DFT results

formula	space group	system	theory	remark	result
Pb2Zn2SeTe3	P-4m2	-	PBEsol0	-	calculated minimum direct band gap 2.009 eV; optical transition energy (median) 4.703 eV
SrMoO3	Imma	-	WC	doubtful	DOS within ~0.2 eV of E_F 0.386 states/eV per atom
AgAuS2	C2/m	(010) plane strained biaxially by +1.5%	DFT-LDA	-	DOS within ~0.2 eV of E_F 0.119 states/eV per atom
NiPd5In4	C2/m	-	r²SCAN+rVV10	-	formation energy per atom -0.3 eV/atom